Computed values

F4 La3 O4 Y1 (#107)
functional: GGA-PBEsol
computed energy band gap: 4.52 eV